DFT results

Q: What does r2SCAN with HSE06 band edges give for B in an interstitial position in cubic scandium oxide (remark: a lower state may be missing; the host's gap may be too narrow)?
A: The (3+/+) defect level above the top of the valence band is 4.04 eV and the (3+/+) defect level below the bottom of the conduction band is 1.65 eV.

Q: What does r2SCAN+rVV10 give for the reaction APTES → C9H22NO3Si* + H* (by N-H scission, opening one of the surface's Si-O bonds; APTES = (3-aminopropyl)triethoxysilane) on amorphous SiO<sub>2</sub> surface bearing 4.1 OH groups per nm² (cell footprint 1.45 nm²) (remark: one patch of a glass that a learned potential made; the slab has a lower form)?
A: The newly formed H-O bond length in the product is 0.97 angstrom and the newly formed N-Si bond length in the product is 1.68 angstrom.

Q: What does r2SCAN+rVV10 on rescaled rev-vdW-DF2 geometries give for a layer of atomic H on the Cu(111) surface (15.8 H atoms/nm²) (remark: the same calculation in rev-vdW-DF2 missed its lab check on pure metals)?
A: The mean adsorption energy per H atom (H taken from gaseous ½ H2, negative if exothermic) is -0.26 eV.

Q: What does HSE06-D3(BJ)//r2SCAN+rVV10 give for the etch step (*Ge)3GeH + HF(g) + H2O(g) → (*Ge)3GeF + H2(g) + H2O(g) (HF replacing H, with H2O as the proton's relay) on H-terminated Ge(111) (one H per surface Ge atom) (computational cell spanning 1.25 nm² in the surface plane) (remark: not checked against measurements)?
A: The total adsorption energy of the two co-adsorbed reactants (negative for exothermic adsorption) is -0.63 eV, the reaction energy from separated reactants to separated products is -0.22 eV, the reaction energy from separated reactants to adsorbed products is -0.59 eV and the energy required to desorb both gaseous products is 0.36 eV.

Task: estimate the ωB97M-V/SMD//B3LYP-D4 with no outer waters result for aqueous-phase [Ga(H<sub>3</sub>SiO<sub>4</sub>)<sub>2</sub>(H<sub>2</sub>O)<sub>4</sub>]+ (octahedral, singlet, ligand bound by 2 O, protonated at O ×6; ligand, in any protonation state: silicate).
Answer: WBI(Ga–O_ligand) 0.56, Ga–O<sub>w</sub> Wiberg bond index (min) 0.34 and maximum gallium–water bond order (Wiberg) 0.35

Task: estimate the PBE0-D3(BJ)//ωB97X-D3(BJ) result for the gas-phase ion-pair formation e⁻ + ZrF4(py) → ZrF3(py)⁺ + F⁻ + e⁻ (py: pyridine) (remark: not checked against measurements).
Answer: thermodynamic threshold (T = 0 K) 8.73 eV

Task: estimate the r2SCAN+rVV10 result for a C atom (bonded to H, 2 C and Pt; one of 4 alike) of gaseous (1,5-cyclooctadiene)dimethylplatinum (PtMe2(cod)) (isolated molecule).
Answer: length of the C–H bond 1.09 angstrom, min. C-C bond distance 1.39 angstrom, maximum bond distance r<sub>max</sub>(C–C) 1.51 angstrom and length of the C–Pt bond 2.23 angstrom

Task: estimate the r2SCAN ΔSCF result for an O atom (of a hydroxyl; neighbours Ga at 1.95 Å (which has 4 O), In at 2.24 Å (6 O), In at 2.57 Å (5 O); H at 0.969 Å; 0.97 Å from the defect) at interstitial H (charge +1; as a hydroxyl; nearest metals Ga at 2.5 Å, In at 2.6 Å, In at 2.8 Å, Zn at 2.8 Å and Ga at 2.8 Å) in amorphous-phase InGaZnO<sub>4</sub> (remark: a learned potential made the glass; without the cell's charged background, about 0.2 eV higher per unit of positive charge).
Answer: O 1s XPS binding energy shift vs. the mean over O atoms in the defect-free film 1.87 eV